DFT results

Task: estimate the DFT (PBEsol) result for In$_2$BiAs [I$\bar{4}$2d].
Answer: bulk modulus B$_0$ 44 GPa

Q: What does r2SCAN meta-GGA give for CuBeGaSe$_3$ [C222$_1$]?
A: The bulk modulus B$_0$ is 73 GPa.